Calculated properties

Q: What does HSE06@PBE give for Hf<sub>2</sub>GeSiO<sub>8</sub> in Pm (shear strain of +4.5% between the [001] and [010] directions)?
A: The computed bandgap energy is 4.5 eV.

Q: What does PW91 give for InGaNAs in R3m?
A: The computed bandgap energy is 0.0 eV.

Task: estimate the optB88-vdW result for FeB-type TiB (-0.8% (001) biaxial strain).
Answer: computed bandgap energy 0.0 eV
In experiments on unstrained TiB (Pnma), the band gap is 0 eV (a metal, no gap).

Task: estimate the DFT (LDA) result for Y2In5N7 in R-3m.
Answer: computed bandgap energy 0.9 eV

Task: estimate the DFT-PBE result for PbTiTa2Se8 in Cm (+2.4% biaxial strain in the (001) plane, other dimensions held) (remark: doubtful: the gap is so narrow that the bands may be crossed or inverted).
Answer: computed bandgap energy 0.1 eV

Q: What does DFT-PBE give for NaAsSTe in Pmm2?
A: The computed bandgap energy is 0.0 eV.

Q: What does HSE06@PBE give for SnSi3O8 in R3m (on the lattice of GeSi3O8)?
A: The computed bandgap energy is 5.8 eV.

Q: What does revPBE give for GaScBN3 in P3m1 (on the lattice of GaAlBN3)?
A: The computed bandgap energy is 2.9 eV.

Q: What does rSCAN give for SnSiGe2 in P-4m2 (-3% uniaxial strain along [100], other dimensions held)?
A: The computed bandgap energy is 0.0 eV.

Task: estimate the DFT-PBE result for GaAl in P-3m1 (+1.2% biaxial strain in the (0001) plane).
Answer: computed bandgap energy 0.0 eV

Q: What does RPBE give for Li<sub>2</sub>TiWO<sub>6</sub> in R3 (uniaxial strain ∥ [0001]: +2.4%)?
A: The computed bandgap energy is 2.9 eV.

Q: What does DFT-PBE give for Ru<sub>3</sub>Rh in Pm-3m (+1% (110) biaxial strain)?
A: The computed bandgap energy is 0.0 eV.

Q: What does DFT-PBEsol give for TiSnS<sub>4</sub> in Pc?
A: The computed bandgap energy is 0.0 eV.

Task: estimate the DFT-PBE result for ZnGeN<sub>2</sub> in R3m (shear strain of +2.25% between the [11-20] and [1-100] directions) (remark: doubtful: the gap is so narrow that the bands may be crossed or inverted).
Answer: computed bandgap energy 0.0 eV
Measurements on unstrained ZnGeN2 (orthorhombic, Pna21) find a band gap of 3.3 eV.

Q: What does rev-vdW-DF2 give for PdCuNiSn in Pmn21?
A: The computed bandgap energy is 0.0 eV.

Task: estimate the HSE06@PBE result for WMoO6 in P4mm.
Answer: computed bandgap energy 1.8 eV

Task: estimate the HSE03 result for BaSr2Ti3O9 in P4/mmm (-0.8% biaxial strain in the (001) plane).
Answer: computed bandgap energy 2.9 eV

Task: estimate the DFT-PBE result for NbSiC<sub>2</sub> in R3m.
Answer: computed bandgap energy 0.0 eV

Q: What does PBE+D3(BJ) give for TaAlF<sub>5</sub> in Immm?
A: The computed bandgap energy is 0.0 eV.

Q: What does GW (G₀W₀@PBE) give for GaBNP in P3m1?
A: The computed bandgap energy is 1.3 eV.

Q: What does PBE0@PBE give for MgHfO<sub>3</sub> in Cmce?
A: The computed bandgap energy is 5.7 eV.

Task: estimate the HSE06@PBE result for Sn<sub>3</sub>Si<sub>2</sub>GeO<sub>12</sub> in P1.
Answer: computed bandgap energy 4.2 eV

Task: estimate the rev-vdW-DF2 result for Au<sub>9</sub>Ag<sub>2</sub>CuIn<sub>3</sub> in P3m1.
Answer: computed bandgap energy 0.0 eV

Task: estimate the DFT-PBE result for W<sub>3</sub>HfSe<sub>6</sub>Te<sub>2</sub> in Pmm2.
Answer: computed bandgap energy 0.0 eV

Q: What does DFT-PBE give for Pb2ZrTiO6 in P4/mmm?
A: The computed bandgap energy is 1.8 eV.

Task: estimate the HSE03 result for Sr<sub>2</sub>AlNbO<sub>6</sub> in P4/mmm (at the lattice parameters of Sr<sub>2</sub>ScNbO<sub>6</sub>).
Answer: computed bandgap energy 1.7 eV

Task: estimate the PBEsol0 result for Li<sub>2</sub>TaNbO<sub>6</sub> in R3 (-1.6% (0001) biaxial strain).
Answer: computed bandgap energy 5.8 eV

Task: estimate the HSE06@PBE result for SnSiO<sub>4</sub> in Cmmm (+0.75% (001) biaxial strain).
Answer: computed bandgap energy 3.5 eV

Task: estimate the hybrid DFT (HSE06) result for a sheet of ZrTiSn2Se8 (on the lattice of ZrTiSn2S8).
Answer: computed bandgap energy 0.9 eV

Q: What does DFT-PBE give for ZrSiO in P4/nmm?
A: The computed bandgap energy is 0.0 eV.

Q: What does SCAN give for Ge<sub>7</sub>C in P3m1?
A: The computed bandgap energy is 0.0 eV.

Task: estimate the DFT (r2SCAN) result for Zr<sub>3</sub>Ge<sub>3</sub>N<sub>8</sub> in C2 (-1% (100) biaxial strain).
Answer: computed bandgap energy 2.0 eV